First-principles data

When CH3CH(CH3)OH adsorbed on Mo(110) precovered with 1.1 PhMe per nm² (surface cell area 1.75 nm²) is calculated with optB88-vdW//rev-vdW-DF2 (remark: the same calculation in rev-vdW-DF2 missed its lab check on clean surfaces; the clean surface's cell may differ in width), the change in adsorption energy from the clean surface (positive if weaker) is 0.09 eV.